First-principles data

At the transition-state theory on rev-vdW-DF2//r2SCAN+rVV10 level, the reaction RuEt(CO)2* + H2 → RuH(CO)2* + C2H6 on amorphous HfO2 with 6.7 OH per nm², carrying the product of O-H* + RuCpEt(CO)2 → O-RuEt(CO)2* + CpH (1.19 nm² supercell, gas pressure 10 Pa) (remark: not checked against measurements; one patch of a glass that a learned potential made; the precursor's own reaction is doubtful) shows a log10 of net reaction events per site per second at 150 °C, disregarding competing reactions of -3.6, a log10 of net reaction events per site per second at 250 °C, disregarding competing reactions of -2.3, a log10 of net reaction events per site per second at 350 °C, disregarding competing reactions of -1.5 and a log10 of net reaction events per site per second at 450 °C, disregarding competing reactions of -0.9. According to optB88-vdW//r2SCAN+rVV10, Mo(C6H6)2 adsorbed on a full inhibitor layer of aniline (bound by aniline → C6H6N* + ½ H2; 2.7 per nm²) on bare W(110) surface (simulation cell cross-section 1.48 nm²) (remark: not checked against measurements; a structure isn't fully relaxed) has a molecular adsorption energy, E(surface + molecule) − E(surface) − E(molecule) of -0.89 eV. According to transition-state theory on ωB97M-V//r2SCAN+rVV10, the reaction O-H* + Hf(MeCp)2Me(OMe) → O-Hf(MeCp)2(OMe)* + CH4 (Hf(MeCp)2Me(OMe) = methoxo(methyl)bis(methylcyclopentadienyl)hafnium) on low-cristobalite SiO2(101) carrying 4.9 single (non-geminal) silanols per nm² (1.63 nm² supercell, gas pressure 10 Pa) (remark: r2SCAN+rVV10 missed its lab check on sticking probabilities; an upper limit; with estimated vibrations) has a log10 of net reaction events per site per second at 150 °C, disregarding competing reactions of -2.5, a log10 of net reaction events per site per second at 250 °C, disregarding competing reactions of -3.0, a log10 of net reaction events per site per second at 350 °C, disregarding competing reactions of -3.3 and a log10 of net reaction events per site per second at 450 °C, disregarding competing reactions of -3.5. According to transition-state theory on r2SCAN+rVV10, the reaction C6H6N* + H2 → aniline + H* at a full inhibitor layer of aniline (bound by aniline + OH* → C6H6N* + H2O; 2.7 per nm²) on amorphous MoO3 with 4.1 × 10¹⁴ OH/cm² (model of Mo native oxide) (1.46 nm² supercell, gas pressure 10 Pa) (remark: this method missed its lab check on layers' densities and losses; a structure isn't fully relaxed; one patch of a glass that a learned potential made) has an E_A (Arrhenius) for volatile product desorption at 250 °C of 0.65 eV, a log10 of the frequency factor for desorption of the gaseous product in s⁻¹ at 250 °C of 18.4 and a log10(k_des/s⁻¹) of the gaseous product at 250 °C of 12.2.